compound & case & functional & remark & segregation energy relative to a substitutional site in bulk HfO2 (negative = favorable segregation) [eV] \\
\hline
Y substituting for Hf at the (011) twin boundary in monoclinic HfO2 & substituting on the most compressed Hf site, charge -1, one solute atom per 1.13 nm² & DFT (r2SCAN) & not checked against measurements; no finite-size charge correction; the two grains differ in potential & -0.44 \\